Within BEEF-vdW, a Zr dopant on a Ca site in Ca2Al2O5 in Ima2 (1 in 8) is found to have a computed largest gap near E_F of 2.884 eV and a computed occupied-unoccupied gap of 0.347 eV. Br substituting for Se (site 2 of 3) in La3CuSiSe7 in P63 (1 in 14) was studied in AM05, where its computed largest gap near E_F equals 1.537 eV and its computed occupied-unoccupied gap equals 0.000 eV. Within hybrid DFT (HSE06), SnSi7Ge8 in P-4m2 is found to have a computed largest gap near E_F of 0.841 eV and a computed occupied-unoccupied gap of 0.841 eV. The neutral S vacancy (site 8 of 8) in MgHg2Zn5S8 in P3m1 (48-atom cell) was studied in hybrid DFT (HSE06), where its computed largest gap near E_F equals 1.818 eV and its computed occupied-unoccupied gap equals 1.818 eV. Within HSEsol, InGeI3 in Cmcm is found to have a computed largest gap near E_F of 2.236 eV and a computed occupied-unoccupied gap of 2.236 eV. A Mn dopant on a Cr site in Zn2CrAl3O8 in R-3m (1 in 4) was studied in LC-ωPBE, where its computed largest gap near E_F equals 8.415 eV, its computed occupied-unoccupied gap equals 8.415 eV, its net spin magnetisation per cell equals 13 μ_B and its highest spin moment of any atom equals 3.479 μ_B. Mo4S2Se5Te in P3m1 was studied in B3LYP, where its computed largest gap near E_F equals 0.898 eV and its computed occupied-unoccupied gap equals 0.898 eV. A neutral Al-on-As antisite (site 1 of 3) in Ga4Al2P3As3 in Pm (24-atom cell) was studied in hybrid DFT (HSE06), where its computed largest gap near E_F equals 0.348 eV and its computed occupied-unoccupied gap equals 0.000 eV. Neutral H at an interstitial site in RbAuS2O8 in P-1 (36-atom cell) was studied in r2SCAN50 (remark: doubtful), where its computed largest gap near E_F equals 5.730 eV. Te substituting for Bi (8-fold site) in Ba2ZnBi2 in Cmc21 (1 in 12) was studied in hybrid DFT (HSE06), where its computed largest gap near E_F equals 0.296 eV and its computed occupied-unoccupied gap equals 0.000 eV. A neutral P self-interstitial in In4Al2NP5 in Pm (24-atom cell) was studied in hybrid DFT (HSE06), where its computed largest gap near E_F equals 0.712 eV, its computed occupied-unoccupied gap equals 0.712 eV, its net spin magnetisation per cell equals 1 μ_B and its highest spin moment of any atom equals 0.248 μ_B. Within DFT (r2SCAN), a neutral N-on-Ga antisite (site 2 of 3) in InGa5Al2N8 in C222 (32-atom cell) is found to have a computed largest gap near E_F of 0.706 eV and a computed occupied-unoccupied gap of 0.706 eV. A neutral Al-on-Ga antisite in In2GaAlSb4 in P-4m2 (32-atom cell) was studied in r2SCAN+D3(BJ), where its computed largest gap near E_F equals 0.647 eV and its computed occupied-unoccupied gap equals 0.647 eV. Within DFT (LDA), a Mg dopant on a Sb site (site 1 of 2) in hexagonal GeSb4Te7 (1 in 16) is found to have a computed largest gap near E_F of 0.337 eV and a computed occupied-unoccupied gap of 0.000 eV. In experiments on GeSb4Te7 (amorphous), the optical gap is 0.5 eV (film, optical transmission). The neutral S vacancy (3-fold site) in AuSbS2 in P-1 (32-atom cell) was studied in DFT-PBEsol, where its computed largest gap near E_F equals 0.583 eV and its computed occupied-unoccupied gap equals 0.583 eV. A Sb dopant on a Zn site (site 3 of 3) in Mg2HgZn3S6 in Cm (1 in 9) was studied in GW (G0W0@HSE06) (remark: doubtful), where its computed largest gap near E_F equals 1.549 eV. Within hybrid DFT (HSE06), a Ca dopant on an Y site in YAlO2S in P4mm (25% Ca) is found to have a computed largest gap near E_F of 4.571 eV and a computed occupied-unoccupied gap of 0.000 eV. A neutral S vacancy (site 1 of 3) in TiSn3S6Se2 in C2 (24-atom cell) was studied in RS-DDH, where its computed largest gap near E_F equals 0.673 eV and its computed occupied-unoccupied gap equals 0.673 eV. A Si dopant on a P site (site 2 of 2) in InAl3PAs3 in Pm (1 in 4) was studied in hybrid DFT (HSE06), where its computed largest gap near E_F equals 1.618 eV and its computed occupied-unoccupied gap equals 0.000 eV. Within r2SCAN0, a Nb dopant on a Sn site in SrSnTeO6 in P312 (1 in 6) is found to have a computed largest gap near E_F of 3.542 eV, a computed occupied-unoccupied gap of 2.405 eV, a net spin magnetisation per cell of 1 μ_B and a highest spin moment of any atom of 0.550 μ_B. Within HSE06+D3(BJ), a Br dopant on a Te site in tetradymite-type Bi2Te2Se in R-3m (1 in 14) is found to have a computed largest gap near E_F of 0.429 eV and a computed occupied-unoccupied gap of 0.000 eV. Experimentally, undoped Bi2Te2Se (R-3m) has a band gap of 0.3 eV. Within DSH, Ba2InGaO5 in Ima2 is found to have a computed largest gap near E_F of 4.220 eV and a computed occupied-unoccupied gap of 4.220 eV. A S dopant on an O site in NiPtO3 in R-3 (1 in 24) was studied in r2SCAN0 (remark: not the ground state), where its computed largest gap near E_F equals 3.785 eV, its computed occupied-unoccupied gap equals 3.785 eV, its net spin magnetisation per cell equals 16 μ_B and its highest spin moment of any atom equals 1.776 μ_B. A Br dopant on an I site (site 2 of 2) in a sheet of Bi2STeI2 (1 in 12) was studied in HSEsol, where its computed largest gap near E_F equals 1.934 eV and its computed occupied-unoccupied gap equals 1.934 eV.